With r2SCAN+rVV10//rev-vdW-DF2, we obtain for the reaction Ni(iPr-amd)2* → Ni(iPr-amd)* + iPr-amd* on Al/Ni-terminated NiAl(110) precovered with 2.4 CH3 per nm² (1.64 nm² cell, iPr-amd: N,N'-diisopropylacetamidinate) (remark: the same calculation in rev-vdW-DF2 missed its lab check on clean surfaces' barriers; only an estimate, as no saddle converged) a transition-state energy relative to the adsorbed reactant of 0.46 eV.
Calculations on AlH(CH$_3$)$_2$* → Al(CH$_3$)$_2$* + H* on Al-terminated θ-CuAl$_2$(001) with 6.8 I/nm² preadsorbed (slab cell with a surface area of 1.46 nm²) with rev-vdW-DF2 (remark: this method missed its lab check on clean surfaces' barriers; the surface itself rearranges; an adsorbed state may be short-lived; the layer rearranges into a higher form than its reference, and a lower one may exist) yield a transition-state energy relative to the adsorbed reactant of 0.73 eV.
With rev-vdW-DF2, we obtain for the elementary step SiH$_3$Cl* → SiH$_2$Cl* + H* on the Si termination of tetragonal MoSi$_2$(112) at 5.6 nm⁻² I precoverage (slab cell with a surface area of 1.24 nm²) (remark: this method missed its lab check on clean surfaces' barriers; the surface itself rearranges; the layer rearranges into a higher form than its reference, and a lower one may exist; the search may have missed a lower arrangement of the layer) a transition-state energy relative to the adsorbed reactant of 1.21 eV and an E$_{TS}$ relative to the gas-phase reactant of 1.00 eV.
With r2SCAN+rVV10//rev-vdW-DF2, we obtain for the bond-breaking step Mo(CH$_2$CHCHCH$_2$)$_3$* → Mo(CH$_2$CHCHCH$_2$)$_2$(CH$_2$CHCCH$_2$)* + hydrogen adatom on molybdenum (110) with a preadsorbed NH density of 9.1 nm⁻² (slab cell with a surface area of 1.75 nm²) (remark: the same calculation in rev-vdW-DF2 missed its lab check on clean surfaces' barriers; an adsorbed state may be short-lived; the layer has a lower arrangement that the search missed) a transition-state energy relative to the adsorbed reactant of 0.56 eV.
With RPBE//rev-vdW-DF2, we obtain for the decomposition of *CH$_3$OH to *CH$_3$ and *OH on CO-modified Ir(111) (CO coverage 7.8 nm⁻²) (slab cell with a surface area of 1.03 nm²) (remark: the layer rearranges into a higher form than its reference, and a lower one may exist; a lower path, on which other bonds change too, may exist; the reactant is unbound in this method, so this means little) a transition-state energy relative to the adsorbed reactant of 2.43 eV.
Calculations on scission of surface-bound Hf(NH)I$_4$ into surface-bound HfI$_4$ and NH on the Hf/N termination of HfN(100) with rev-vdW-DF2 (remark: this method missed its lab check; the saddle has no imaginary mode on a rigid slab) yield a transition-state energy relative to the adsorbed reactant of 1.97 eV.
With r2SCAN+rVV10//rev-vdW-DF2, we obtain for the reaction ZrCp2Cl* → ZrCpCl* + (Cp)* on Si-terminated ZrSi2(021) (axes c < a < b) (remark: the same calculation in rev-vdW-DF2 missed its lab check; DFT didn't follow the whole path) a transition-state energy relative to the adsorbed reactant of 1.15 eV.
Calculations on the reaction Al(dmap)Cl* → AlCl* + dmap* on Al/Cu-terminated η2-CuAl(001) (axes b < c < a) (dmap: 1-dimethylamino-2-propoxide) with rev-vdW-DF2 (remark: this method missed its lab check; DFT didn't follow the whole path) yield a transition-state energy relative to the adsorbed reactant of 1.34 eV.